Calculated properties

MnGeF$_6$ (space group P$\bar{1}$) was studied in vdW-DF2, where its net magnetic moment equals 0.00 μB per atom.
TiAgB (space group Cmcm) was studied in r2SCAN meta-GGA, where its volume equals 12.6 Å³ per atom.
IrRu (space group C2/m) was studied in r2SCAN+SOC, where its computed band gap equals 0.00 eV.
TiNbCr$_4$ (space group F$\bar{4}$3m) was studied in PBEsol+DMFT, where its largest lasting moment of a d shell in the paramagnet equals 0.171 μB, its largest instantaneous moment of a d shell equals 1.995 μB and its mass enhancement of the quasiparticles equals 1.238.
Within vdW-DF3-opt2, TlPS3 (space group Immm) is found to have a computed smallest direct gap of 1.489 eV.
SrMg$_2$P$_2$O$_8$ (space group R$\bar{3}$) was studied in DFT (PBEsol), where its mean electron effective mass equals 0.43 electron masses.
Within r2SCAN meta-GGA, MnFe2Al (space group Fm-3m) (on the lattice of MnFe2Ga) is found to have a mean distance to the nearest neighbour of 2.526 Å and a mean distance from the Al site to its 8 nearest neighbours of 2.526 Å.
Ti4TaV3Mn2 (space group Amm2) (+3% uniaxial strain along [100]) was studied in r2SCAN+SOC, where its density of states within about 0.2 eV of the Fermi level equals 1.268 states/eV per atom, its energy relative to the unstrained cell equals 6.499 meV/atom and its uniaxial stress, positive in tension equals 4.622 GPa.
α-SrAl$_2$O$_4$ was studied in DFT (PBEsol), where its static dielectric constant equals 9.4.
Ti$_2$CAs (space group P6$_3$/mmc) was studied in BEEF-vdW, where its volume equals 13.4 Å³ per atom.
Within DFT-LDA, SrCd2O3 (space group P-3m1) is found to have a formation energy of -1.84 eV per atom.
Within r2SCAN meta-GGA, BaLi$_2$AlS$_4$ (space group I222) is found to have a density of 2.827 g/cm³, a mean distance to the nearest neighbour of 2.431 Å, a lattice constant a of 6.683 Å, a lattice constant b of 6.684 Å, a lattice constant c of 8.058 Å and a mean distance from the Li site to its 4 nearest neighbours of 2.527 Å.
Within DFT (PBEsol), ZnCdSSe (space group Cm) (+1% (001) biaxial strain) is found to have an energy relative to the unstrained cell of 1.203 meV/atom and a mean in-plane stress, positive in tension of 0.817 GPa.
Within PET-MAD-S 1.6 (machine-learned potential), CsScTe$_2$ (space group R$\bar{3}$m) is found to have a bulk modulus of 32 GPa.
Within DFT (PBEsol), MgBeHg$_2$Te$_4$ (space group I$\bar{4}$2m) (remark: doubtful) is found to have a static dielectric constant of 15.2.
Within DFT (PBEsol), Zn$_5$Se$_3$STe (space group Cm) is found to have a longitudinal speed of sound in a polycrystal of 4.388 km/s, a transverse speed of sound in a polycrystal of 2.329 km/s and an elastic Debye temperature of 273.7 K.
Within r2SCAN+D3(BJ), AlGa$_2$NO$_7$ (space group Cm) is found to have a mean electronic relative permittivity of 3.173 and a long-wavelength refractive index (mean over directions) of 1.781.
Cd$_4$ZnSeTe$_4$ (space group I$\bar{4}$m2) (-1.5% (001) biaxial strain) was studied in DFT (PBEsol) (remark: without LO-TO splitting), where its highest zone-center phonon frequency equals 187 cm⁻¹.
CdGaAsSe (space group R3m) was studied in PET-OMat-S (machine-learned potential), where its lowest optical phonon at the zone centre (negative if imaginary) equals 42.85 cm⁻¹.
Within HSE06+BSE, Mg$_2$BN$_2$Br (space group C2/c) is found to have a refractive index at 589 nm with excitons of 2.083.
A15 Mo$_3$Ir (pressure: 5 GPa) was studied in HSE06 hybrid DFT (remark: without LO-TO splitting), where its highest zone-center phonon frequency equals 225 cm⁻¹.
Y$_2$ZnSi$_2$ (space group Immm) was studied in HSE06 hybrid DFT, where its bulk modulus equals 87 GPa.
MgTa2O6 (space group C2/m) was studied in MACE-MPA-0 (machine-learned potential) (remark: without LO-TO splitting), where its highest zone-center phonon frequency equals 847 cm⁻¹.
La$_4$Te$_3$SeS$_2$ (space group Pm) was studied in DFT-LDA, where its computed band gap equals 1.07 eV.